Calculated properties

- a free-standing (101) film of 5 cation layers cut from tetragonal (P42/nmc) Hf0.5Zr0.5O2, indexed on a 3.6 × 3.6 × 5.2 Å cell, Hf and Zr in alternate planes, with 3 H2O taken up on each face per 45 Å² cell: r2SCAN+rVV10 (remark: not checked against measurements; it may have no barrier to the lower form; sensitive to the arrangement of H; only metastable) cation interlayer relaxation Δd_4,5 vs. bulk (counted from the higher-E<sub>vac</sub> surface) 2.6 %